Relaxed structures from a DFT study of the ligand transfer F* + SiCl2(CH3)2 → Cl* + SiFCl(CH3)2, which hands Cl to a top Ga atom (originally bonded to 3 F and 2 O) on fluorinated β-Ga2O3(010), with 11.6 F per nm²

They can include metastable forms and reference structures, such as a clean host or a free molecule. Learned potentials proposed many of the starting structures, and made any amorphous part.

A slab (C2Cl2F32Ga48H6O56Si), relaxed in r2SCAN+rVV10 with the first 48 atoms held:
147
Lattice="11.595 0 0 -2.9132 11.8541 0 0 0 27.5" pbc="T T F"
F 0.421 1.846 6.002
F 6.207 1.847 6.006
F 2.45 10.017 6.001
F 8.243 10.016 6
F 1.438 5.93 6.186
F 7.235 5.929 6.186
F 4.337 5.929 6.371
F 10.134 5.93 6.371
Ga 0.072 5.023 7.224
Ga 5.868 5.022 7.224
Ga 2.802 6.839 7.224
Ga 8.6 6.838 7.224
F 1.545 0.019 7.572
F 7.342 0.02 7.572
Ga 1.18 1.976 7.566
Ga 6.975 1.976 7.567
O 1.456 3.825 7.609
F 4.438 3.794 7.647
O 7.253 3.825 7.608
F 10.237 3.793 7.646
O 1.418 8.035 7.608
O 7.216 8.034 7.609
F -1.565 8.067 7.646
F 4.232 8.066 7.645
Ga 1.692 9.885 7.566
Ga 7.489 9.884 7.566
F 1.327 11.842 7.574
F 7.126 11.844 7.573
O 0.003 5.939 8.832
O 2.871 5.923 8.832
O 5.801 5.938 8.832
O 8.669 5.922 8.832
O 2.711 2.022 8.922
O 8.508 2.022 8.923
Ga 2.882 4.02 8.894
Ga 8.68 4.019 8.893
Ga -0.009 7.841 8.893
Ga 5.79 7.84 8.894
O 0.161 9.838 8.921
O 5.959 9.839 8.92
Ga 4.268 1.071 9.055
Ga 10.066 1.071 9.054
O 0.104 1.823 9.086
O 5.9 1.823 9.087
O 2.77 10.037 9.085
O 8.567 10.038 9.085
Ga -1.396 10.79 9.053
Ga 4.402 10.79 9.053
Ga -0.036 4.847 10.318
Ga 5.764 4.847 10.32
Ga 2.911 7.013 10.321
Ga 8.705 7.015 10.316
O 4.158 3.969 10.373
O 9.956 3.965 10.371
O -1.285 7.896 10.373
O 4.516 7.895 10.375
O 1.537 3.847 10.468
O 7.336 3.843 10.471
O 1.338 8.014 10.47
O 7.135 8.018 10.468
O 4.264 0.064 10.594
O 10.064 0.069 10.6
Ga 1.339 1.856 10.559
Ga 7.141 1.852 10.565
Ga 1.533 10.007 10.561
Ga 7.326 10.012 10.562
O -1.388 11.801 10.583
O 4.407 11.795 10.591
Ga 2.982 4.076 11.887
Ga 8.783 4.069 11.886
O 0.063 5.872 11.856
O 5.863 5.872 11.857
O 2.806 5.99 11.862
O 8.612 5.985 11.851
Ga -0.108 7.785 11.887
Ga 5.693 7.79 11.892
O 2.792 2.083 11.986
O 8.589 2.078 11.995
O 0.086 9.775 11.985
O 5.882 9.786 11.99
Ga 4.365 1.079 12.144
O 5.976 1.944 12.085
O 0.166 1.962 12.075
O 2.698 9.91 12.082
O 8.498 9.911 12.08
Ga -1.485 10.779 12.121
Ga 4.307 10.782 12.14
Ga 10.159 1.069 12.167
O 4.22 4.117 13.363
O 10.015 4.114 13.37
Ga 0.054 4.859 13.385
Ga 5.854 4.86 13.387
Ga 2.815 6.997 13.396
Ga 8.614 7.008 13.374
O -1.34 7.739 13.367
O 4.448 7.738 13.367
Ga 1.439 1.911 13.545
O 1.616 3.921 13.516
O 7.407 3.911 13.521
O 1.261 7.948 13.534
O 7.052 7.942 13.501
O 1.473 0.007 13.607
Ga 7.249 1.899 13.574
Ga 1.43 9.954 13.566
Ga 7.236 9.966 13.568
O 4.321 0.004 13.653
O 10.129 0.019 13.687
O 4.349 11.847 13.652
F 5.673 2.122 14.775
F -0.086 2.151 14.791
F 2.996 9.728 14.783
O 5.835 9.709 14.849
F 8.792 9.664 14.779
O 2.841 2.134 14.851
O 8.654 2.123 14.872
Ga 3.14 3.977 14.876
Ga 8.908 3.968 14.866
F 0.092 5.929 14.875
F 2.779 5.921 14.891
F 5.887 5.929 14.882
F 8.555 5.936 14.855
Ga -0.26 7.9 14.88
Ga 5.54 7.873 14.874
O 0.009 9.748 14.855
Ga -1.398 10.925 15.21
Ga 4.486 10.906 15.245
Ga 4.186 0.934 15.255
Ga 10.076 0.96 15.335
F -2.861 11.793 16.062
F 2.778 0.03 16.274
F 5.844 11.791 16.275
F 3.958 4.083 16.421
F 9.625 4.249 16.445
F 4.775 7.757 16.442
F -0.947 7.731 16.477
Cl 5.775 -0.001 16.689
H 1.495 2.786 16.792
H 0.492 4.28 16.783
F 10.268 1.798 17.19
C 0.935 3.497 17.403
H 1.635 3.953 18.106
Si -0.38 2.588 18.304
H 9.625 4.345 18.851
Cl 0.468 1.031 19.331
C 10.085 3.524 19.4
H 9.304 2.875 19.798
H -0.946 3.929 20.242

A slab (C2Cl2F32Ga48H6O56Si), relaxed in r2SCAN+rVV10 with the first 48 atoms held:
147
Lattice="11.595 0 0 -2.9132 11.8541 0 0 0 27.5" pbc="T T F"
F 0.421 1.846 6.002
F 6.207 1.847 6.006
F 2.45 10.017 6.001
F 8.243 10.016 6
F 1.438 5.93 6.186
F 7.235 5.929 6.186
F 4.337 5.929 6.371
F 10.134 5.93 6.371
Ga 0.072 5.023 7.224
Ga 5.868 5.022 7.224
Ga 2.802 6.839 7.224
Ga 8.6 6.838 7.224
F 1.545 0.019 7.572
F 7.342 0.02 7.572
Ga 1.18 1.976 7.566
Ga 6.975 1.976 7.567
O 1.456 3.825 7.609
F 4.438 3.794 7.647
O 7.253 3.825 7.608
F 10.237 3.793 7.646
O 1.418 8.035 7.608
O 7.216 8.034 7.609
F -1.565 8.067 7.646
F 4.232 8.066 7.645
Ga 1.692 9.885 7.566
Ga 7.489 9.884 7.566
F 1.327 11.842 7.574
F 7.126 11.844 7.573
O 0.003 5.939 8.832
O 2.871 5.923 8.832
O 5.801 5.938 8.832
O 8.669 5.922 8.832
O 2.711 2.022 8.922
O 8.508 2.022 8.923
Ga 2.882 4.02 8.894
Ga 8.68 4.019 8.893
Ga -0.009 7.841 8.893
Ga 5.79 7.84 8.894
O 0.161 9.838 8.921
O 5.959 9.839 8.92
Ga 4.268 1.071 9.055
Ga 10.066 1.071 9.054
O 0.104 1.823 9.086
O 5.9 1.823 9.087
O 2.77 10.037 9.085
O 8.567 10.038 9.085
Ga -1.396 10.79 9.053
Ga 4.402 10.79 9.053
Ga -0.036 4.847 10.319
Ga 5.764 4.846 10.32
Ga 2.911 7.013 10.321
Ga 8.705 7.014 10.317
O 4.157 3.969 10.374
O 9.956 3.965 10.373
O -1.284 7.895 10.373
O 4.516 7.895 10.375
O 1.537 3.847 10.469
O 7.336 3.843 10.472
O 1.338 8.014 10.47
O 7.134 8.018 10.467
O 4.263 0.064 10.594
O 10.064 0.069 10.6
Ga 1.338 1.857 10.56
Ga 7.141 1.853 10.565
Ga 1.532 10.007 10.56
Ga 7.325 10.012 10.561
O -1.388 11.802 10.581
O 4.407 11.796 10.59
Ga 2.981 4.077 11.887
Ga 8.784 4.069 11.89
O 0.062 5.871 11.859
O 5.861 5.872 11.857
O 2.806 5.99 11.861
O 8.612 5.985 11.851
Ga -0.108 7.784 11.887
Ga 5.693 7.789 11.892
O 2.791 2.083 11.988
O 8.588 2.078 11.995
O 0.086 9.775 11.983
O 5.881 9.787 11.989
Ga 4.364 1.079 12.144
O 5.976 1.944 12.085
O 0.165 1.962 12.076
O 2.698 9.911 12.081
O 8.497 9.911 12.078
Ga -1.485 10.778 12.117
Ga 4.306 10.783 12.139
Ga 10.158 1.07 12.168
O 4.218 4.117 13.364
O 10.011 4.113 13.378
Ga 0.05 4.858 13.389
Ga 5.853 4.86 13.388
Ga 2.815 6.997 13.396
Ga 8.614 7.011 13.374
O -1.34 7.742 13.366
O 4.447 7.741 13.365
Ga 1.439 1.91 13.545
O 1.614 3.921 13.518
O 7.405 3.911 13.523
O 1.262 7.949 13.533
O 7.05 7.943 13.499
O 1.472 0.006 13.604
Ga 7.248 1.9 13.574
Ga 1.431 9.954 13.564
Ga 7.234 9.965 13.565
O 4.318 0.005 13.653
O 10.131 0.018 13.689
O 4.348 11.847 13.652
F -0.082 2.144 14.795
F 5.67 2.123 14.774
F 2.997 9.731 14.783
O 5.836 9.71 14.85
F 8.791 9.659 14.776
O 2.835 2.133 14.856
O 8.652 2.121 14.869
Ga 3.136 3.979 14.876
Ga 8.899 3.97 14.876
F 0.092 5.932 14.877
F 2.781 5.922 14.891
F 5.881 5.93 14.882
F 8.551 5.943 14.853
Ga -0.259 7.899 14.88
Ga 5.538 7.874 14.873
O 0.013 9.749 14.852
Ga -1.398 10.917 15.2
Ga 4.486 10.906 15.245
Ga 4.184 0.936 15.253
Ga 10.071 0.963 15.334
F -2.856 11.78 16.067
F 2.767 0.027 16.278
F 5.842 11.79 16.278
F 3.934 4.075 16.432
F 4.763 7.764 16.437
F 9.588 4.246 16.46
F -0.949 7.746 16.476
Cl 5.766 0.002 16.69
H 1.431 2.997 16.729
H 0.319 4.394 16.94
F 10.301 1.785 17.186
C 0.865 3.598 17.447
H 1.578 4.039 18.145
Si -0.279 2.46 18.318
H 1.207 0.526 18.444
C 0.536 1.032 19.14
H 11.398 0.312 19.508
Cl 10.059 3.406 19.603
H 1.126 1.381 19.99

A slab (ClF31Ga48O56), relaxed in r2SCAN+rVV10 with the first 48 atoms held:
136
Lattice="11.595 0 0 -2.9132 11.8541 0 0 0 27.5" pbc="T T F"
F 0.421 1.846 6.002
F 6.207 1.847 6.006
F 2.45 10.017 6.001
F 8.243 10.016 6
F 1.438 5.93 6.186
F 7.235 5.929 6.186
F 4.337 5.929 6.371
F 10.134 5.93 6.371
Ga 0.072 5.023 7.224
Ga 5.868 5.022 7.224
Ga 2.802 6.839 7.224
Ga 8.6 6.838 7.224
F 1.545 0.019 7.572
F 7.342 0.02 7.572
Ga 1.18 1.976 7.566
Ga 6.975 1.976 7.567
O 1.456 3.825 7.609
F 4.438 3.794 7.647
O 7.253 3.825 7.608
F 10.237 3.793 7.646
O 1.418 8.035 7.608
O 7.216 8.034 7.609
F -1.565 8.067 7.646
F 4.232 8.066 7.645
Ga 1.692 9.885 7.566
Ga 7.489 9.884 7.566
F 1.327 11.842 7.574
F 7.126 11.844 7.573
O 0.003 5.939 8.832
O 2.871 5.923 8.832
O 5.801 5.938 8.832
O 8.669 5.922 8.832
O 2.711 2.022 8.922
O 8.508 2.022 8.923
Ga 2.882 4.02 8.894
Ga 8.68 4.019 8.893
Ga -0.009 7.841 8.893
Ga 5.79 7.84 8.894
O 0.161 9.838 8.921
O 5.959 9.839 8.92
Ga 4.268 1.071 9.055
Ga 10.066 1.071 9.054
O 0.104 1.823 9.086
O 5.9 1.823 9.087
O 2.77 10.037 9.085
O 8.567 10.038 9.085
Ga -1.396 10.79 9.053
Ga 4.402 10.79 9.053
Ga 5.764 4.848 10.322
Ga -0.036 4.851 10.323
Ga 2.907 7.013 10.322
Ga 8.706 7.01 10.323
O 4.157 3.971 10.375
O 9.956 3.968 10.373
O -1.285 7.893 10.373
O 4.514 7.891 10.374
O 7.334 3.844 10.472
O 1.538 3.851 10.469
O 1.337 8.017 10.471
O 7.133 8.011 10.469
O 4.262 0.066 10.595
O 10.063 0.058 10.585
Ga 1.343 1.859 10.558
Ga 7.139 1.852 10.563
Ga 1.533 10.008 10.563
Ga 7.329 10.001 10.559
O -1.392 11.802 10.585
O 4.409 11.793 10.594
Ga 2.983 4.081 11.891
Ga 8.784 4.069 11.891
O 0.063 5.878 11.861
O 5.863 5.866 11.865
O 2.808 5.995 11.866
O 8.608 5.983 11.861
Ga -0.113 7.791 11.891
Ga 5.688 7.78 11.891
O 2.79 2.086 11.988
O 8.588 2.079 11.985
O 0.084 9.781 11.985
O 5.882 9.774 11.988
Ga 4.361 1.08 12.146
Ga 10.16 1.079 12.126
O 5.974 1.943 12.084
O 0.166 1.968 12.072
O 2.697 9.917 12.084
O 8.506 9.892 12.072
Ga -1.488 10.781 12.125
Ga 4.31 10.78 12.146
O 4.221 4.114 13.367
O 10.021 4.113 13.367
Ga 0.054 4.873 13.397
Ga 5.858 4.853 13.398
Ga 2.814 7.008 13.398
Ga 8.618 6.987 13.397
O -1.349 7.748 13.367
O 4.451 7.747 13.367
Ga 1.436 1.921 13.549
O 1.612 3.925 13.519
O 7.413 3.902 13.534
O 7.06 7.936 13.52
O 1.259 7.958 13.535
Ga 7.237 9.94 13.55
O 1.454 0.015 13.613
Ga 7.242 1.901 13.571
Ga 1.429 9.96 13.571
O 7.218 11.846 13.614
O 4.315 0.011 13.658
O 4.357 11.849 13.658
F 5.671 2.121 14.779
O 8.671 2.099 14.849
F -0.108 2.157 14.801
F 3 9.739 14.779
F 8.779 9.703 14.801
O 0 9.761 14.849
O 2.83 2.136 14.856
Ga 8.943 3.948 14.885
Ga 3.136 3.979 14.88
F 2.782 5.925 14.883
F 5.889 5.935 14.883
F 8.58 5.909 14.88
F 0.09 5.951 14.88
Ga -0.271 7.913 14.885
Ga 5.536 7.882 14.88
O 5.841 9.725 14.856
Ga 10.08 0.919 15.22
Ga -1.408 10.941 15.22
Ga 4.177 0.942 15.26
Ga 4.494 10.919 15.26
F 11.592 0.003 16.067
F 2.765 0.029 16.281
F 5.91 11.831 16.281
F 3.924 4.084 16.434
F 9.707 4.088 16.446
F -1.032 7.775 16.448
F 4.749 7.777 16.435
Cl 5.794 0.003 16.692
